Relaxed structures from a DFT study of interstitial Pt in Ga3AlP4 (P-43m)

They can include metastable forms and reference structures, such as a clean host or a free molecule. Learned potentials proposed many of the starting structures, and made any amorphous part.

A periodic cell (Al12Ga36P48Pt), relaxed in r2SCAN with forces of up to 0.10 eV/Å left:
97
Lattice="5.4595 10.9189 5.4595 5.4595 5.4595 -10.9189 -5.4595 10.9189 -5.4595" pbc="T T T"
P 1.354 17.738 -15.022
Ga 2.731 10.932 -13.619
Ga -0.008 13.659 -13.637
Ga 2.713 16.375 -13.645
P 4.1 12.29 -12.269
P 1.357 15.016 -12.276
P 4.07 17.726 -12.279
P 4.094 23.206 -12.278
Ga 2.736 8.197 -10.922
Al 5.464 10.923 -10.909
Ga 2.722 13.645 -10.915
Ga -2.712 13.651 -10.908
Al 5.437 16.349 -10.937
Al 0.003 16.382 -10.909
Ga 2.728 19.108 -10.915
Al 5.446 21.896 -10.855
P 4.097 9.555 -9.557
P 1.354 12.279 -9.562
P 6.827 12.289 -9.549
P -1.362 15.021 -9.548
P 4.083 15.006 -9.549
P 1.366 17.747 -9.548
P 6.776 17.693 -9.529
P 4.087 20.479 -9.549
P 6.841 23.235 -9.528
Ga 2.749 5.469 -8.183
Ga 0.014 8.229 -8.181
Ga 5.459 8.184 -8.194
Ga -2.724 10.92 -8.18
Ga 2.729 10.916 -8.201
Ga 8.189 10.92 -8.185
Ga -0.006 13.644 -8.194
Ga 5.458 13.649 -8.186
Ga 2.73 16.379 -8.186
Ga 8.191 16.366 -8.185
Ga 5.445 19.112 -8.188
Ga 2.729 21.826 -8.183
P 4.104 6.828 -6.818
P 6.826 9.545 -6.834
P 1.373 9.574 -6.814
P -1.361 12.283 -6.819
P 4.095 12.266 -6.845
P 1.354 15.011 -6.842
P 6.822 15.022 -6.825
P 4.098 17.743 -6.821
P 9.549 17.741 -6.823
P 1.364 20.474 -6.826
P 6.82 20.473 -6.827
P 4.09 23.202 -6.825
Ga 2.716 8.171 -5.463
Al 5.44 10.889 -5.48
Ga -2.738 13.644 -5.463
Ga 2.733 13.641 -5.5
Ga 8.187 13.654 -5.472
Al -0.023 16.354 -5.48
Al 5.51 16.43 -5.461
Al 10.908 16.372 -5.462
Ga 2.737 19.117 -5.479
Al 5.453 21.834 -5.466
Ga -2.725 8.228 -5.441
Al 0.01 10.933 -5.445
P 4.157 15.016 -4.233
P 1.309 17.784 -4.15
P 1.332 6.797 -4.125
P 4.085 9.53 -4.107
P -1.359 9.573 -4.081
P 6.849 12.233 -4.144
P 1.37 12.299 -4.084
P -1.388 15.013 -4.105
P 9.546 15.014 -4.095
P 6.844 17.773 -4.074
P 4.089 20.479 -4.099
Ga 5.61 13.602 -2.755
Ga 2.69 16.579 -2.759
Ga 0.007 2.733 -2.702
Ga 2.716 5.463 -2.74
Ga -0.005 8.172 -2.74
Ga 5.457 8.187 -2.728
Ga 2.729 10.885 -2.732
Ga -0.05 13.644 -2.723
Ga -0.021 19.117 -2.72
Pt 3.253 14.286 -2.172
P 1.367 4.104 -1.356
P 4.084 6.824 -1.372
P 1.353 9.534 -1.373
P 6.863 15.014 -1.363
P 4.103 17.811 -1.353
P 1.358 20.479 -1.367
P 4.134 12.17 -1.342
P 1.204 15.033 -1.303
Ga 2.728 8.186 0
Al 5.503 10.905 0.05
Al 5.415 16.34 -0.039
Ga 2.703 13.609 0.163
P 4.09 9.553 1.367
P 6.839 12.3 1.386
P 4.095 15.018 1.416

A periodic cell (Al6Ga18P24Pt, charge -2), relaxed in r2SCAN with forces of up to 0.17 eV/Å left:
49
Lattice="-5.4595 -5.4595 5.4595 -5.4595 5.4595 5.4595 -5.4595 0 -10.9189" pbc="T T T"
Ga -8.165 -0.027 -8.188
P -9.518 -1.394 -6.826
P -6.891 1.275 -6.713
Ga -8.128 -2.732 -5.45
Al -5.46 -0.043 -5.442
Ga -8.281 2.635 -5.39
Pt -11.292 -2.928 -4.292
P -9.388 -4.228 -4.205
P -4.072 1.32 -4.102
P -12.268 4.08 -4.103
P -6.799 -1.381 -4.05
P -9.609 1.274 -4.026
Ga -2.703 -0.06 -2.764
Ga -5.476 2.705 -2.788
Ga -8.19 -0.051 -2.69
Ga -10.912 2.737 -2.733
Ga -13.441 -0.217 -2.458
Ga -11.591 -2.05 -2.04
P -4.056 -1.403 -1.353
P -6.799 1.337 -1.378
P -9.539 4.071 -1.356
P -9.442 -1.374 -1.251
P -12.2 1.419 -1.323
Ga -8.122 -2.787 0.035
Al -16.352 -0.01 0.01
Al -10.902 -0.037 0.007
Al -5.448 -0.041 -0.013
Ga -8.176 2.683 -0.013
P -4.093 1.313 1.34
P -6.799 4.072 1.301
P -12.316 -1.411 1.352
P -6.786 -1.392 1.377
P -9.543 1.348 1.385
Ga -5.39 -2.758 2.688
Ga -8.172 -0.024 2.733
Ga -5.458 2.715 2.66
Ga -13.616 -0.038 2.768
Ga -10.891 2.708 2.751
P -6.776 -4.154 4.012
P -9.576 -1.427 4.024
P -6.793 1.38 4.032
P -12.213 1.324 4.123
P -4.154 3.996 4.118
Ga -8.232 -2.858 5.351
Al -5.446 -0.021 5.4
Al -10.818 -0.011 5.48
Ga -8.168 2.659 5.488
P -7.189 -1.074 6.439
P -9.464 1.29 6.907

A periodic cell (Al6Ga18P24Pt), relaxed in r2SCAN with forces of up to 0.14 eV/Å left:
49
Lattice="-5.4595 -5.4595 5.4595 -5.4595 5.4595 5.4595 -5.4595 0 -10.9189" pbc="T T T"
Ga -8.183 -0.023 -8.19
P -9.541 -1.372 -6.813
P -6.834 1.368 -6.847
Ga -8.178 -2.75 -5.451
Al -10.911 -0.02 -5.452
Al -5.466 0.026 -5.471
Ga -8.246 2.716 -5.511
P -9.6 -4.094 -4.122
P -6.838 -1.321 -4.118
P -9.564 1.365 -4.099
P -4.088 1.357 -4.096
Ga -10.947 -2.732 -2.761
Ga -2.703 0.005 -2.755
Ga -10.948 2.715 -2.757
Ga -5.449 -2.562 -2.7
Ga -8.185 0.027 -2.741
Ga -5.456 2.689 -2.736
P -9.551 -1.377 -1.432
P -12.292 1.362 -1.388
P -6.816 1.356 -1.357
P -9.603 4.064 -1.363
P -4.045 -1.333 -1.34
P -6.903 -4.046 -1.178
Al -10.895 -0.022 -0.1
Al -5.451 0.005 0.017
Ga -8.152 2.783 -0.038
Ga -8.258 -2.633 0.054
P -12.268 -1.475 1.294
P -9.417 1.326 1.274
P -6.789 -1.369 1.389
P -4.08 1.354 1.377
P -6.8 4.089 1.369
Pt -11.446 0.57 2.293
Ga -5.434 -2.74 2.732
Ga -8.132 0.007 2.731
Ga -5.458 2.714 2.724
Ga -13.801 -0.002 2.756
P -6.831 -4.081 4.072
P -9.551 -1.359 4.072
P -6.794 1.36 4.113
Al -5.482 -5.454 5.426
Ga -8.204 -2.732 5.447
Al -10.917 0.004 5.468
Ga -8.173 2.71 5.461
P -6.842 -1.366 6.809
P -9.545 1.36 6.818
P -6.822 4.099 6.802
Ga -8.19 0.006 8.169
P -9.571 -1.351 9.523

A periodic cell (Al6Ga18P24Pt, charge +2), relaxed in HSE06:
49
Lattice="-5.4595 -5.4595 5.4595 -5.4595 5.4595 5.4595 -5.4595 0 -10.9189" pbc="T T T"
P -6.838 1.296 -6.773
Ga -8.018 -2.562 -5.731
Al -5.385 -0.016 -5.455
Al -10.921 0.002 -5.43
Ga -8.184 2.69 -5.438
P -9.889 -4.032 -4.102
P -9.523 1.332 -4.092
P -4.037 1.314 -4.078
P -12.267 4.088 -4.064
P -6.794 -1.355 -4.022
Pt -7.925 -3.477 -3.399
Ga -10.878 2.69 -2.775
Ga -8.199 0.017 -2.673
Ga -2.655 -0.017 -2.733
Ga -5.395 2.646 -2.716
Ga -11.069 -2.634 -2.616
P -14.961 -1.388 -1.369
P -12.234 1.335 -1.422
P -6.775 -4.002 -1.312
P -9.582 -1.34 -1.318
P -4.014 -1.319 -1.318
P -6.791 1.345 -1.346
P -9.556 4.002 -1.313
Al -5.441 -0.006 0.02
Ga -8.122 2.686 0.044
Ga -8.214 -2.69 0.056
Al -10.928 0.032 0.059
P -12.199 -1.471 1.361
P -6.805 -1.359 1.373
P -9.485 1.332 1.387
P -4.079 1.364 1.359
P -6.772 4.089 1.359
Ga -5.461 -2.743 2.699
Ga -2.732 0.011 2.709
Ga -5.422 2.715 2.734
Ga -8.133 -0.017 2.762
Ga -10.697 2.725 2.782
Ga -13.429 -0.324 2.933
P -6.8 -4.076 4.092
P -9.514 -1.403 4.067
P -4.138 -1.337 4.061
P -6.786 1.364 4.106
Al -10.849 -0.065 5.436
Al -5.512 5.353 5.364
Ga -8.182 -2.741 5.466
Ga -8.145 2.715 5.465
P -6.865 -1.337 6.826
P -9.563 1.384 6.79
Ga -8.227 0.024 8.163

A periodic cell (Al6Ga18P24Pt, charge +1, net moment 1 μB), relaxed in HSE06:
49
Lattice="-5.4595 -5.4595 5.4595 -5.4595 5.4595 5.4595 -5.4595 0 -10.9189" pbc="T T T"
P -6.844 1.396 -6.881
Ga -8.25 2.733 -5.551
Ga -8.185 -2.735 -5.478
Al -10.905 0.001 -5.47
Al -5.491 0.083 -5.502
P -9.623 -4.076 -4.163
P -6.851 -1.278 -4.166
P -9.559 1.395 -4.114
P -4.115 1.374 -4.097
Ga -5.292 -2.448 -2.903
Ga -10.96 -2.711 -2.786
Ga -2.704 0.041 -2.755
Ga -10.969 2.725 -2.78
Ga -8.202 0.042 -2.749
Ga -5.467 2.711 -2.72
P -9.576 -1.361 -1.437
P -12.311 1.371 -1.407
P -6.846 1.375 -1.368
P -9.64 4.078 -1.36
P -4.056 -1.301 -1.348
P -7.008 -4.213 -1.099
Al -10.928 0.007 -0.109
Al -0.051 0.007 -0.051
Ga -8.166 2.808 -0.057
Ga -8.289 -2.624 0.048
Al -5.482 0.025 -0.003
P -12.283 -1.418 1.327
P -1.393 -1.351 1.329
P -9.458 1.303 1.28
P -4.1 1.365 1.342
P -6.805 -1.365 1.358
P -6.825 4.069 1.394
Pt -11.515 0.724 2.404
Ga -13.876 -0.095 2.618
Ga -5.442 -2.722 2.719
Ga -8.14 -0.013 2.744
Ga -2.747 0 2.704
Ga -5.46 2.697 2.727
P -6.83 -4.063 4.061
P -9.559 -1.362 4.082
P -4.087 -1.36 4.086
P -6.811 1.358 4.103
Ga -8.199 -2.726 5.441
Ga -8.189 2.713 5.44
Al -10.895 -0.045 5.52
P -6.838 -1.342 6.785
P -9.555 1.377 6.813
Ga -8.201 0.003 8.152
P -9.589 -1.334 9.511

A periodic cell (Al6Ga18P24Pt), relaxed in HSE06:
49
Lattice="-5.4595 -5.4595 5.4595 -5.4595 5.4595 5.4595 -5.4595 0 -10.9189" pbc="T T T"
P -6.834 1.355 -6.84
Ga -8.231 -2.567 -5.469
Al -5.457 0.027 -5.465
Ga -8.183 2.69 -5.463
P -6.802 -1.322 -4.09
P -9.559 1.36 -4.094
P -9.741 -4.052 -4.014
Ga -10.892 2.791 -2.774
Ga -10.964 -2.636 -2.651
Ga -8.169 0.027 -2.732
Ga -2.734 -0.014 -2.746
P -12.188 1.331 -1.489
P -14.99 -1.356 -1.365
P -9.479 -1.372 -1.364
P -4.103 -1.375 -1.385
P -6.8 -4.09 -1.323
P -6.808 1.36 -1.347
P -9.562 4.057 -1.315
Ga -8.161 -2.734 0.032
Al -10.817 -0.027 -0.021
Al -5.443 -0.012 -0.002
Ga -8.16 2.712 0.029
Pt -13.215 0.564 0.529
P -12.209 -1.475 1.349
P -4.09 1.367 1.349
P -9.551 -4.092 1.366
P -6.807 -1.353 1.376
P -9.526 1.355 1.375
P -6.808 4.09 1.373
Ga -5.467 -2.749 2.717
Ga -8.165 0.005 2.742
Ga -2.717 0.004 2.689
Ga -10.93 2.708 2.709
Ga -5.438 2.731 2.737
Ga -10.865 -2.74 2.793
Ga -13.678 -0.008 2.882
P -4.122 -1.331 4.044
P -6.829 -4.115 4.069
P -9.525 -1.347 4.119
P -6.81 1.369 4.1
Ga -8.171 -2.752 5.444
Ga -8.201 2.72 5.44
Al -5.47 -5.448 5.451
Al -10.909 -0.006 5.476
Al -5.463 0.003 5.464
P -6.833 -1.372 6.798
P -9.558 1.367 6.811
P -6.838 4.093 6.782
Ga -8.179 0.003 8.141

A periodic cell (Al6Ga18P24Pt, charge -1, net moment 1 μB), relaxed in HSE06 with forces of up to 0.10 eV/Å left:
49
Lattice="-5.4595 -5.4595 5.4595 -5.4595 5.4595 5.4595 -5.4595 0 -10.9189" pbc="T T T"
Ga -8.227 -0.045 -8.124
P -9.568 -1.403 -6.763
P -6.843 1.345 -6.813
P -9.549 4.084 -6.782
Al -5.495 -0.023 -5.468
Ga -8.216 -2.785 -5.427
Ga -8.19 2.7 -5.441
P -9.577 -4.139 -4.073
P -6.865 -1.377 -4.104
P -4.149 1.345 -4.122
P -9.581 1.359 -4.095
P -12.259 -1.31 -4.032
Ga -2.759 -0.042 -2.829
Ga -10.935 -2.776 -2.724
Ga -8.224 -0.003 -2.738
Ga -10.959 2.704 -2.731
Ga -5.468 2.696 -2.706
P -6.861 -4.108 -1.363
P -9.599 -1.373 -1.381
P -4.159 -1.445 -1.363
P -6.861 1.339 -1.365
P -9.593 4.076 -1.375
P -12.307 1.345 -1.345
Pt -3.163 0.708 -0.416
Ga -8.26 -2.763 -0.029
Al -5.565 -0.066 0.017
Al -10.946 -0.018 0.006
Ga -8.229 2.71 -0.037
P -6.93 -1.399 1.347
P -9.583 1.363 1.333
P -6.847 4.071 1.316
P -12.29 -1.393 1.38
P -1.4 -1.373 1.37
P -4.278 1.225 1.552
Ga -5.43 -2.628 2.646
Ga -13.666 -0.027 2.742
Ga -8.211 0.033 2.708
Ga -10.979 2.69 2.688
Ga -5.491 2.809 2.75
P -6.643 -4.121 3.951
P -9.602 -1.288 4.061
P -6.825 1.366 4.076
Ga -8.066 -2.465 5.361
Al -5.474 0.01 5.448
Ga -8.201 2.701 5.446
Al -10.942 0.022 5.471
Al -5.479 5.445 5.459
P -9.56 1.361 6.819
Ga -8.237 0.008 8.22

A periodic cell (Al6Ga18P24Pt, charge -2), relaxed in HSE06 with forces of up to 0.12 eV/Å left:
49
Lattice="-5.4595 -5.4595 5.4595 -5.4595 5.4595 5.4595 -5.4595 0 -10.9189" pbc="T T T"
Al -5.431 0.002 -10.859
P -6.827 -1.36 -9.526
Ga -8.189 0.001 -8.143
P -6.809 1.358 -6.774
P -9.542 -1.345 -6.742
Ga -8.165 -2.67 -5.369
Al -10.903 0.026 -5.385
Al -5.436 -0.011 -5.446
Ga -8.142 2.783 -5.435
P -4.032 1.308 -4.121
P -9.51 1.415 -4.087
P -9.531 -4.07 -4.04
P -6.773 -1.344 -4.011
P -12.133 -1.22 -3.887
Ga -2.63 -0.114 -2.808
Ga -8.204 0.01 -2.705
Ga -5.409 2.649 -2.73
Ga -10.9 2.747 -2.715
Ga -10.898 -2.718 -2.649
Ga -13.605 0.063 -2.631
P -4.041 -1.395 -1.365
P -6.822 1.338 -1.365
P -9.531 4.127 -1.381
P -9.519 -1.362 -1.303
P -14.984 -1.33 -1.299
P -12.261 1.454 -1.272
Ga -3.495 1.806 -0.913
Ga -8.175 2.727 -0.063
Ga -8.14 -2.727 0.03
Al -10.893 0.028 0.016
Al -5.34 0.071 0.001
P -6.76 -1.334 1.336
P -9.514 1.406 1.332
P -6.758 4.01 1.292
P -12.229 -1.347 1.377
P -4.046 1.415 1.483
Ga -8.107 0.071 2.671
Ga -5.446 -2.674 2.767
Ga -13.584 0.024 2.751
Ga -10.877 2.676 2.786
Ga -5.424 2.751 2.783
P -9.622 -1.175 3.897
P -6.7 -4.208 4.016
P -6.782 1.37 4.13
P -12.234 1.343 4.182
Al -10.773 -0.03 5.538
Ga -8.175 2.696 5.477
Pt -8.62 -1.676 5.902
P -9.521 1.426 6.916

A periodic cell (Al6Ga18P24Pt, charge +4), relaxed in HSE06:
49
Lattice="-5.4595 -5.4595 5.4595 -5.4595 5.4595 5.4595 -5.4595 0 -10.9189" pbc="T T T"
P -6.79 -1.356 -9.515
P -6.813 1.36 -6.803
Ga -8.393 -2.582 -5.638
Ga -8.232 2.741 -5.512
Al -5.461 0.004 -5.439
P -9.484 -4.101 -4.097
P -6.818 -1.47 -4.1
P -12.259 -1.362 -4.084
P -9.545 1.361 -4.1
P -4.091 1.359 -4.098
Ga -10.929 -2.739 -2.724
Ga -8.191 -0.007 -2.749
Ga -2.673 0.044 -2.736
Ga -10.908 2.71 -2.731
Ga -5.256 -2.569 -2.554
P -9.481 -1.436 -1.442
P -6.827 1.364 -1.402
P -12.335 1.371 -1.297
P -9.638 4.016 -1.276
P -3.976 -1.24 -1.25
Al -10.806 -0.126 -0.143
Ga -8.191 -2.749 -0.011
Al -5.478 0.044 0.024
Ga -8.171 2.717 -0.019
P -6.851 -1.36 1.324
Pt -12.265 1.37 1.346
P -6.845 4.095 1.346
P -12.279 -1.289 1.361
P -9.634 1.369 1.374
P -4.095 1.386 1.364
Ga -5.504 -2.736 2.689
Ga -2.716 0.039 2.704
Ga -5.488 2.708 2.701
Ga -10.861 -2.717 2.764
Ga -8.213 -0.068 2.758
Ga -13.775 -0.156 2.876
P -4.215 -1.244 3.985
P -12.228 1.368 4.025
P -6.776 -4.081 4.126
P -9.524 -1.4 4.125
P -6.874 1.377 4.059
P -4.132 4.059 4.068
Al -5.436 5.409 5.432
Ga -8.162 -2.751 5.483
Al -10.867 -0.056 5.46
Al -5.515 0.051 5.461
Ga -8.142 2.725 5.497
P -9.553 1.38 6.823
Ga -8.252 -0.075 8.177

A periodic cell (Al6Ga18P24Pt, charge +3, net moment 1 μB), relaxed in HSE06:
49
Lattice="-5.4595 -5.4595 5.4595 -5.4595 5.4595 5.4595 -5.4595 0 -10.9189" pbc="T T T"
P -6.821 -1.381 -9.499
P -6.851 1.362 -6.779
Ga -8.433 -2.634 -5.565
Ga -8.243 2.759 -5.474
Al -5.477 -0.011 -5.446
P -9.638 -4.102 -4.083
P -6.818 -1.48 -4.097
P -12.299 -1.342 -4.072
P -9.551 1.367 -4.068
Ga -2.682 0.045 -2.762
Ga -10.997 -2.727 -2.707
Ga -8.176 -0.018 -2.744
Ga -10.926 2.707 -2.69
P -9.5 -1.435 -1.447
P -6.791 1.363 -1.421
P -3.971 -1.266 -1.284
P -12.336 1.36 -1.257
P -9.612 4.019 -1.274
Al -10.751 -0.088 -0.095
Ga -8.175 -2.75 -0.046
Al -5.456 0.031 0.003
Ga -8.106 2.727 -0.028
P -9.55 -4.098 1.329
P -6.821 -1.378 1.308
P -6.806 4.117 1.336
P -12.278 -1.272 1.359
Pt -12.256 1.359 1.354
P -9.485 1.358 1.352
P -4.094 1.378 1.364
Ga -10.855 -2.701 2.731
Ga -5.496 -2.744 2.692
Ga -8.147 -0.056 2.743
Ga -2.733 0.028 2.723
Ga -5.471 2.722 2.708
Ga -13.843 -0.105 2.816
Ga -10.666 2.839 2.836
P -4.21 -1.271 4.019
P -12.229 1.366 3.983
P -6.81 -4.08 4.107
P -9.51 -1.381 4.094
P -6.833 1.375 4.078
P -4.145 4.078 4.098
Al -10.864 -0.033 5.423
Al -5.506 5.412 5.445
Ga -8.177 -2.738 5.476
Al -5.503 0.044 5.487
Ga -8.149 2.71 5.494
P -9.558 1.372 6.821
Ga -8.26 -0.048 8.21

A periodic cell (Al6Ga18P24Pt, charge +2, net moment 2 μB), relaxed in HSE06:
49
Lattice="-5.4595 -5.4595 5.4595 -5.4595 5.4595 5.4595 -5.4595 0 -10.9189" pbc="T T T"
P -6.833 1.328 -6.808
Ga -8.178 -2.728 -5.703
Al -5.398 0.02 -5.499
Ga -8.192 2.683 -5.462
Al -10.926 -0.003 -5.431
P -9.686 -4.086 -4.062
P -6.813 -1.265 -4.05
P -4.078 1.325 -4.066
P -9.548 1.351 -4.092
P -12.266 4.097 -4.088
Pt -7.643 -3.318 -3.288
Ga -10.915 2.708 -2.77
Ga -10.994 -2.683 -2.666
Ga -2.676 -0.005 -2.723
Ga -8.222 0.052 -2.663
Ga -5.429 2.68 -2.71
P -14.969 -1.395 -1.379
P -12.255 1.316 -1.427
P -9.576 -1.347 -1.321
P -4.034 -1.329 -1.303
P -6.797 1.359 -1.339
P -9.57 4.012 -1.319
P -6.813 -4.071 -1.236
Al -10.934 0.025 0.044
Al -5.459 -0.004 0.029
Ga -8.121 2.71 0.034
Ga -8.224 -2.688 0.082
P -12.236 -1.452 1.342
P -6.803 -1.369 1.387
P -9.475 1.326 1.367
P -4.081 1.355 1.362
P -6.79 4.092 1.378
Ga -5.457 -2.755 2.719
Ga -2.718 0.002 2.707
Ga -5.434 2.707 2.733
Ga -13.62 -0.269 2.753
Ga -8.133 -0.019 2.766
Ga -10.665 2.737 2.752
P -6.792 -4.1 4.106
P -9.515 -1.402 4.072
P -4.129 -1.329 4.064
P -6.794 1.362 4.108
Al -5.451 5.381 5.395
Ga -8.176 -2.757 5.461
Al -10.836 -0.081 5.47
Ga -8.147 2.703 5.481
P -6.833 -1.377 6.814
P -9.554 1.364 6.81
Ga -8.201 -0.023 8.148

A periodic cell (Al6Ga18P24Pt, charge +2), relaxed in DD-RSH-CAM:
49
Lattice="-5.4595 -5.4595 5.4595 -5.4595 5.4595 5.4595 -5.4595 0 -10.9189" pbc="T T T"
P -6.833 1.289 -6.771
Ga -8.022 -2.563 -5.725
Al -5.383 -0.015 -5.453
Al -10.921 0.002 -5.429
Ga -8.182 2.688 -5.44
P -9.88 -4.039 -4.105
P -9.524 1.327 -4.095
P -4.037 1.313 -4.078
P -12.263 4.09 -4.064
P -6.789 -1.351 -4.027
Pt -7.924 -3.471 -3.392
Ga -10.88 2.685 -2.774
Ga -8.198 0.013 -2.674
Ga -2.652 -0.017 -2.731
Ga -5.397 2.648 -2.719
Ga -11.064 -2.638 -2.618
P -14.962 -1.387 -1.367
P -12.237 1.33 -1.416
P -6.772 -4.007 -1.309
P -9.586 -1.336 -1.315
P -4.016 -1.313 -1.314
P -6.79 1.342 -1.345
P -9.564 4.004 -1.313
Al -5.443 -0.005 0.019
Ga -8.124 2.688 0.042
Ga -8.215 -2.69 0.053
Al -10.928 0.034 0.059
P -12.2 -1.464 1.357
P -6.804 -1.357 1.368
P -9.49 1.332 1.385
P -4.082 1.36 1.357
P -6.769 4.092 1.354
Ga -5.462 -2.744 2.698
Ga -2.733 0.009 2.71
Ga -5.422 2.715 2.733
Ga -8.133 -0.016 2.76
Ga -10.7 2.73 2.783
Ga -13.434 -0.319 2.933
P -6.793 -4.079 4.099
P -9.516 -1.4 4.067
P -4.146 -1.337 4.065
P -6.783 1.361 4.108
Al -10.849 -0.064 5.434
Al -5.506 5.352 5.368
Ga -8.182 -2.742 5.466
Ga -8.143 2.716 5.464
P -6.861 -1.336 6.823
P -9.566 1.383 6.784
Ga -8.229 0.024 8.16

A periodic cell (Al6Ga18P24Pt, charge +1, net moment 1 μB), relaxed in DD-RSH-CAM:
49
Lattice="-5.4595 -5.4595 5.4595 -5.4595 5.4595 5.4595 -5.4595 0 -10.9189" pbc="T T T"
P -6.843 1.394 -6.879
P -9.548 -1.358 -6.829
Ga -8.252 2.732 -5.552
Ga -8.184 -2.736 -5.477
Al -10.905 0 -5.47
Al -5.493 0.085 -5.5
P -9.625 -4.08 -4.165
P -6.85 -1.277 -4.167
P -9.563 1.391 -4.116
P -4.117 1.372 -4.1
Ga -5.293 -2.452 -2.901
Ga -10.96 -2.713 -2.788
Ga -2.707 0.04 -2.754
Ga -10.968 2.726 -2.779
Ga -8.201 0.043 -2.749
Ga -5.469 2.712 -2.722
P -9.577 -1.36 -1.438
P -12.308 1.367 -1.403
P -6.843 1.374 -1.364
P -9.645 4.082 -1.354
P -4.061 -1.3 -1.341
P -7 -4.209 -1.102
Al -10.925 0.004 -0.11
Al -0.051 0.007 -0.052
Ga -8.165 2.81 -0.057
Ga -8.289 -2.623 0.046
Al -5.483 0.027 -0.002
P -12.284 -1.415 1.318
P -1.389 -1.349 1.326
P -9.462 1.305 1.273
P -4.101 1.362 1.34
P -6.803 -1.362 1.356
P -6.821 4.073 1.394
Pt -11.511 0.719 2.403
Ga -13.873 -0.096 2.62
Ga -5.443 -2.721 2.72
Ga -8.143 -0.011 2.742
Ga -2.747 -0.002 2.704
Ga -5.459 2.696 2.728
P -6.828 -4.065 4.064
P -9.563 -1.359 4.084
P -6.809 1.354 4.105
Ga -8.199 -2.726 5.441
Ga -8.189 2.712 5.44
Al -10.896 -0.044 5.52
P -6.835 -1.339 6.782
P -9.557 1.375 6.811
Ga -8.201 0.003 8.152
P -9.592 -1.33 9.514

A periodic cell (Al6Ga18P24Pt), relaxed in DD-RSH-CAM with forces of up to 0.12 eV/Å left:
49
Lattice="-5.4595 -5.4595 5.4595 -5.4595 5.4595 5.4595 -5.4595 0 -10.9189" pbc="T T T"
P -6.832 1.353 -6.837
Ga -8.231 -2.571 -5.472
Al -5.458 0.029 -5.464
Ga -8.18 2.693 -5.459
P -6.8 -1.321 -4.095
P -9.562 1.358 -4.098
P -4.094 1.364 -4.095
P -9.739 -4.054 -4.017
Ga -10.892 2.795 -2.778
Ga -10.963 -2.637 -2.652
Ga -8.169 0.027 -2.734
Ga -2.735 -0.016 -2.747
Ga -5.405 2.716 -2.662
P -12.182 1.337 -1.484
P -14.992 -1.353 -1.361
P -9.479 -1.371 -1.362
P -4.107 -1.374 -1.384
P -6.806 1.355 -1.342
P -9.567 4.059 -1.31
Ga -8.16 -2.736 0.032
Al -10.818 -0.029 -0.023
Al -5.443 -0.014 -0.001
Ga -8.161 2.711 0.029
Pt -13.215 0.56 0.526
P -4.093 1.365 1.346
P -12.202 -1.471 1.355
P -6.804 -1.351 1.373
P -9.531 1.351 1.372
P -6.805 4.091 1.37
Ga -5.467 -2.75 2.718
Ga -8.166 0.005 2.742
Ga -2.716 0.005 2.69
Ga -10.932 2.707 2.707
Ga -5.437 2.732 2.738
Ga -13.678 -0.011 2.879
P -4.127 -1.326 4.046
P -6.828 -4.117 4.07
P -9.527 -1.344 4.122
P -12.257 1.364 4.137
P -6.808 1.366 4.101
Ga -8.171 -2.751 5.445
Ga -8.202 2.72 5.439
Al -5.47 -5.446 5.451
Al -10.909 -0.006 5.476
Al -5.464 0.004 5.464
P -6.831 -1.368 6.797
P -9.561 1.364 6.81
P -6.837 4.098 6.776
Ga -8.177 0.007 8.145

A periodic cell (Al6Ga18P24Pt, charge -1, net moment 1 μB), relaxed in DD-RSH-CAM:
49
Lattice="-5.4595 -5.4595 5.4595 -5.4595 5.4595 5.4595 -5.4595 0 -10.9189" pbc="T T T"
Ga -8.232 -0.043 -8.129
P -9.569 -1.4 -6.758
P -6.843 1.34 -6.813
P -9.548 4.087 -6.776
Al -5.496 -0.021 -5.469
Ga -8.215 -2.786 -5.426
Ga -8.187 2.699 -5.44
P -9.579 -4.143 -4.075
P -6.864 -1.371 -4.107
P -4.151 1.339 -4.121
P -9.585 1.356 -4.099
P -12.254 -1.308 -4.031
Ga -2.755 -0.046 -2.829
Ga -10.933 -2.778 -2.722
Ga -8.224 0 -2.738
Ga -10.958 2.705 -2.732
Ga -5.468 2.694 -2.706
P -6.857 -4.11 -1.36
P -9.601 -1.369 -1.379
P -4.167 -1.443 -1.366
P -6.855 1.333 -1.36
P -9.595 4.08 -1.373
P -12.304 1.343 -1.345
Pt -3.166 0.707 -0.418
Ga -8.264 -2.767 -0.03
Al -5.565 -0.069 0.023
Al -10.947 -0.016 0.005
Ga -8.23 2.707 -0.039
P -6.934 -1.401 1.346
P -9.584 1.359 1.331
P -6.843 4.07 1.308
P -12.285 -1.39 1.378
P -1.398 -1.369 1.368
P -4.282 1.236 1.544
Ga -5.43 -2.626 2.647
Ga -13.664 -0.026 2.742
Ga -8.212 0.031 2.713
Ga -10.981 2.688 2.684
Ga -5.491 2.816 2.753
P -6.643 -4.122 3.954
P -9.606 -1.291 4.067
P -6.821 1.366 4.079
Ga -8.065 -2.469 5.364
Al -5.476 0.009 5.448
Ga -8.202 2.704 5.443
Al -10.94 0.023 5.471
Al -5.478 5.446 5.459
P -9.561 1.362 6.815
Ga -8.238 0.008 8.219
